Computed values

r2SCAN on r2SCAN+rVV10 geometries gives a Pca2_1 ZrO2 (010) slab in vacuum (6 cation layers) (polar axis c, with 1 × (O replaced by NH) on each face per 27 Å² cell) (remark: not checked against measurements) a surface formation energy (mean of both faces, relative to the crystal and free NH3 and H2O at 0 K) of 2.59 J m⁻², a relative energy (references: monoclinic P21/c bulk, free NH3 and free H2O, 0 K) of 773.1 meV per cation, a bulk energy difference ΔE, parent phase minus monoclinic (P21/c) phase of 50.0 meV per cation and an E_sub per O replaced by NH (referenced to the clean slab, NH3 consumed, H2O formed, negative if favored) of 1.222 eV.
r2SCAN+rVV10 predicts that a Pca2_1 HfO2 (001) slab in vacuum (6 cation layers) (polar axis c, with 1 × (F⁻ added on the positive face and O replaced by F on the negative face) per 26 Å² cell) (remark: not checked against measurements) has a surface formation energy (mean of both faces, relative to the crystal and free HF and H2O at 0 K) of 1.37 J m⁻², a relative energy (references: monoclinic P21/c bulk, free HF and free H2O, 0 K) of 419.4 meV per cation, a bulk energy difference ΔE, parent phase minus monoclinic (P21/c) phase of 44.8 meV per cation and a vacuum-level shift on going from the negatively to the positively polarised face of -0.99 eV.
PBEsol on r2SCAN+rVV10 geometries gives an isolated slab with 5 metal-atom layers built from bulk P42/nmc Hf0.5Zr0.5O2 in the (101) orientation (indexed on a 3.6 × 3.6 × 5.2 Å cell, Hf and Zr in alternate planes, with 2 × (O replaced by NH) on each face per 45 Å² cell) (remark: not checked against measurements) a surface formation energy (mean of both faces, relative to the crystal and free NH3 and H2O at 0 K) of 1.88 J m⁻², a relative energy (references: monoclinic P21/c bulk, free NH3 and free H2O, 0 K) of 635.2 meV per cation, a bulk energy difference ΔE, parent phase minus monoclinic (P21/c) phase of 106.6 meV per cation and an E_sub per O replaced by NH (referenced to the clean slab, NH3 consumed, H2O formed, negative if favored) of 0.931 eV.